one excess Bi atom in organosilicate low-k dielectric (SiCOH) with 1/4 of bridges as CH2, for q = 0, averaged over cells with only the lowest-energy site of each counted by DFT-r2SCAN (remark: the glass is a bond-switching model) => Bader charge on the Bi atom 0.31 e, net spin magnetization 2.3 Bohr magnetons
WC (P-6m2), Ag on W's site, rich limits set by the pure elements or spontaneous vacancies, ignoring other compounds by PBEsol on r2SCAN geometries (remark: not checked against measurements) => E_sol(Ag), W-rich, μ_Ag = E_bulk(Ag) 5.68 eV, E_sol(Ag), C-rich, μ_Ag = E_bulk(Ag) 5.18 eV
wurtzite AlN with Si on 6.25% of the cation sites and compensating vacancies on 2.08% of the cation sites, (0001) film at +1% biaxial strain, one quasi-random Al44Si3N48 cell by DFT-r2SCAN (remark: the same calculation in r2SCAN+rVV10 missed its lab check) => high-frequency dielectric constant perpendicular to the c axis 4.22, high-frequency dielectric constant parallel to the c axis 4.38
cyclo[CH2CH2CH2CHCH]* on Mo(111) by detailed balance with unit sticking on rev-vdW-DF2 (remark: this method missed its lab check on binding energies) => base-10 logarithm of the desorption rate constant in s⁻¹ at 200 °C -0.2, base-10 logarithm of the desorption rate constant in s⁻¹ at 300 °C 3.0, base-10 logarithm of the desorption rate constant in s⁻¹ at 400 °C 5.2
N1 Ta1 (P-6m2), suspended (0001)-oriented film, 0.43 nm in thickness,, conduction along [11-20] at 300 K, 3 layers of atoms, each face ending in tantalum by PBEsol + non-self-consistent spin-orbit coupling on rescaled r2SCAN geometries (remark: not checked against measurements; functionals differ widely on its moments) => G_ball/W (ΔE_F = -0.2 eV) 10.4 G₀/nm, G_ball/W (ΔE_F = -0.1 eV) 9.73 G₀/nm, G_ball/W (ΔE_F = +0.1 eV) 6.58 G₀/nm, G_ball/W (ΔE_F = +0.2 eV) 3.84 G₀/nm
gas-phase ionizing electron–Mo(O2CH)2 collision yielding Mo(O2CH) + O2CH⁺ + 2e (fragment ion rearranged) by ωB97M-V//ωB97X-D3(BJ) (remark: not checked against measurements) => thermodynamic energy threshold E_thr at 0 K 12.94 eV
appearance of O⁺ from gaseous IrOBr4 under electron impact (co-products: IrBr4 + 2 e⁻) by r2SCAN-D4//ωB97X-D3(BJ) (remark: not checked against measurements; a ground state's spin is unsure) => thermodynamic energy threshold E_thr at 0 K 17.18 eV
S_Ga in free-standing monolayer GaS by rev-vdW-DF2 (remark: such values missed their lab check) => (+/0) charge transition level above the VBM 0.25 eV, (+/0) charge transition level below the CBM 2.18 eV, vacuum-referenced (+1/0) charge transition level -6.20 eV, (0/−) charge transition level above the VBM 0.82 eV, (0/−) charge transition level below the CBM 1.61 eV, vacuum-referenced (0/-1) charge transition level -5.63 eV
wurtzite-phase Ga0.67Sc0.33N (0001) layer between two grounded Nb-terminated NbN (111) contacts, film thickness 8 cation layers, ordered zigzag chains of the minor cation, B1-NbN constrained to the film's in-plane lattice, abrupt junctions, one domain, polarization towards the junction considered by r2SCAN+rVV10 (remark: not checked against measurements; the electrode is strained by up to 6.2%) => Sc(film)–Nb(electrode) contacts per unit interface area 10.6 per nm², minimum Sc(film)–Nb(electrode) interatomic distance d_min 3.10 Å, mean contact distance d(Sc_film–Nb_electrode) 3.18 Å
the aqueous conversion of [CeF3(OH)]⁻ (tetrahedral, doublet) to [CeF3(OH)(H2O)2]⁻ (octahedral, doublet), balanced by liquid water by PBE0-D3(BJ)/SMD//B3LYP-D4 with no outer waters (remark: not checked against measurements) => standard Gibbs free energy change at 25 °C 9.4 kJ mol⁻¹
gas-phase dissociative ionization e⁻ + MoCpCl2 → MoCpCl + Cl⁺ + 2 e⁻ by r2SCAN-D4//ωB97X-D3(BJ) (remark: not checked against measurements) => thermodynamic energy threshold E_thr at 0 K 17.06 eV
amorphous In-Ga-Zn oxide (In:Ga:Zn = 4:1:1), O atom (bonded to 2 In and 1 Ga; 3.98 Å from the defect) at an O vacancy holding one H (charge -1; as H on metal; the missing O was bonded to 2 In and 1 Ga; nearest metals In at 1.7 Å, In at 1.8 Å, In at 2.1 Å, In at 3.0 Å and In at 3.6 Å) by DFT-r2SCAN (remark: not checked against measurements; a learned potential made the glass; it may ionize in a larger cell; metals trap two of the electrons, and in HSE06 such forms are almost never as stable as charge +1; without the cell's charged background, about 0.2 eV higher per unit of positive charge; with the core hole its sign may differ) => initial-state O 1s core-level shift (CLS) from the mean O binding energy in the defect-free film -0.17 eV, defect-induced initial-state shift in the O 1s binding energy of the same atom -0.22 eV
BuPO3H2 adsorbed on α-cristobalite SiO2(101) with 2.4 OSiMe3 and 2.4 OH per nm², molecular adsorbate, areal density 0.61 nm⁻² by ωB97M-V//r2SCAN+rVV10 (remark: not checked against measurements; distant slab atoms move, so it may depend on the cell's size; one of several forms of this termination) => adsorbate binding energy E_b (more negative = stronger binding) -1.32 eV
the gas-phase ligand exchange Pt(CH2CHCH2)2 + AlCl3 → Pt(CH2CHCH2)Cl + Al(CH2CHCH2)Cl2 by PBE0-D3(BJ)//ωB97X-D3(BJ) (remark: not checked against measurements) => heat of reaction ΔH at 298 K 112.1 kJ mol⁻¹
CH3CH(CH3)NC(CH3)N on Cu(111) by rev-vdW-DF2 (remark: this method missed its lab check) => formation energy referenced to gas-phase CH4, NH3 and H2 4.53 eV
gas-phase reaction Ni(Me-amd)2 → Ni(CH3NC(CH3)NCH2) + HMe-amd, HMe-amd: N,N'-dimethylacetamidine, Me-amd: N,N'-dimethylacetamidinate by r2SCAN-D4//PBE0-D3(BJ) (remark: the same calculation in ωB97M-V missed its lab check on main-group barriers; the saddle lies below the separated products; a bond opens before this saddle, over an unknown barrier) => ΔH‡(298 K), single step 194.4 kJ mol⁻¹
the reaction CH3N* → CH2N* + H* on W(110) by optB88-vdW//rev-vdW-DF2 (remark: the same calculation in rev-vdW-DF2 missed its lab check) => barrier height from the adsorbed reactant to the transition state 0.60 eV
SiHI3* → SiHI2* + I* on the Si-terminated C54-TiSi2(111) surface by optB88-vdW//rev-vdW-DF2 (remark: not checked against measurements) => ΔE_rxn (species adsorbed separately) -1.03 eV
Cl_O in amorphous In-Ga-Zn-O (In:Ga:Zn = 4:2:3), site: O, original coordination: 2 Ga (1.89, 1.92 Å) + 2 In (2.29, 2.30 Å), Fermi level: CBM, reference states: ½Cl2 and ½O2 by DD-PBE0 (remark: a learned potential made the glass; not checked against measurements; one site in one model) => formation energy in charge state +1 2.68 eV
Si DB backed by three Si atoms near the Si(001)/Al2O3 interface, 0.9 Å into the Si from interface 1, the upper (001) face of Si against Al2O3, total charge 0, reaction: Si-H + H2O → Si-OH + H2 by HISS (remark: one path at one site in one model; an end point may not be fully relaxed; the path dips below its end; not checked against measurements) => product-state energy referenced to the isolated neutral passivated defect and gaseous H2O -0.08 eV
4H-SiC (P6_3mc), substitutional Co on the Si site (Co(Si)), at a hexagonal (h) Si lattice site, total spin moment 3 μB in the 0 charge state and 4 μB in the -1 charge state, a metastable rather than ground state in the 0 charge state by r2SCAN + one-dimensional multiphonon theory with HSE06 coupling (remark: the spin is unsure; a lower electronic state was found; from an extrapolated curve; other routes probably dominate; such values missed their lab check badly, and real capture can be far faster) => direct multiphonon hole capture cross-section at room temperature, charge state -1 2.2e-15 cm²
single Co atom on free-standing graphene with a divacancy whose rim is decorated with one H on each of its 4 atoms by rev-vdW-DF2 on r2SCAN+rVV10 geometries (remark: the same calculation in r2SCAN+rVV10 missed its lab check) => binding strength at the deepest site, measured from the isolated atom (positive if bound) 2.40 eV, transition-state energy for penetration relative to the free atom -1.06 eV, energy change from an adatom on the pristine sheet to the most stable site -1.62 eV, energy relative to an adatom on the pristine sheet at the transition state for passing through -0.28 eV
monoclinic ZrO2, Zr-vacancy-assisted migration of Zr-site Ta, path: the lowest for long-range travel along one line, charge -3 by DFT-HSE06 (remark: a rival form or path lies close; not checked against measurements) => lowest principal component of the activation elastic dipole tensor, transition state minus the orientation average of the ground state (positive if the crystal expands) -12.4 eV, intermediate principal value of the saddle-point elastic dipole tensor relative to the orientation-averaged ground state (positive = expansive) 1.9 eV, max. principal value of the migration dipole tensor, transition state minus orientational average of the ground state (> 0 for expansion) 11.4 eV
SiH2Cl* dissociation to SiHCl* + H* at the (0001) surface of ruthenium by rev-vdW-DF2 => transition-state Si–H bond length for the bond being broken 2.21 Å, absolute value of the transition-state imaginary frequency, frozen slab 344 cm-1, net charge on the adsorbate at the saddle point (Bader partitioning) 0.11 e, ZPE correction to E_a,fwd -0.01 eV